Calculated properties

formula & space group & case & theory & remark & result \\
\hline
orthorhombic Ag5Sn & Cmmm & (010)-oriented surface, d_slab = 18.1 Å & PBEsol & - & surface energy per unit area 1.2 J/m² \\
orthorhombic HfNb3CN2 & Imm2 & (010)-oriented surface, d_slab = 11.1 Å & PBEsol & - & work function 3.3 eV \\
BaPdSiGe2 & I4mm & (100) surface, 6.8 Å film & r2SCAN & - & work function 3.6 eV \\
orthorhombic ErNiC2 & Amm2 & - & PBEsol+SOC & - & N(E) within ~0.4 eV of E_F 1.330 states/eV per atom; largest on-site spin moment 2.398 μB; maximum absolute local orbital moment 3.241 μB \\
2H-MoSe2 & - & zirconium substituting for molybdenum (Zr_Mo), site fraction 1/8 & HSE06+D3(BJ) & doubtful: it includes the strain energy of another functional's geometry & energy of substitution -0.4 eV \\
tetragonal MnGaGe & P4/nmm & - & PBEsol+DMFT & - & largest lasting magnetic moment of any d shell in the paramagnetic regime 2.471 μB; instantaneous d-shell moment (maximum over sites) 2.943 μB \\
tetragonal BaIr2GaSn & P4/nmm & (100)-oriented surface, d_slab = 6.6 Å & r2SCAN+SOC & - & work function 3.6 eV \\
trigonal Pt2AgS3 & P-3m1 & - & PBEsol & - & E_f -0.4 eV atom⁻¹ \\
double perovskite La2NiPtO6 & - & - & PBEsol+DMFT & - & calculated energy gap 2.5 eV \\
monoclinic SnZrNb2S8 & P2/m & - & optB88-vdW & - & N(E) within ~0.4 eV of E_F 0.443 states/eV per atom \\
Y2RhAl4Ge2 & I4/mmm & (100) surface, 8.3 Å film & r2SCAN+SOC & doubtful: it includes the strain energy of another functional's geometry & surface energy per unit area 1.4 J/m² \\
triclinic LaLu3W6O24 & P1 & - & PBEsol & - & conduction-band effective mass 2.93 m_0 \\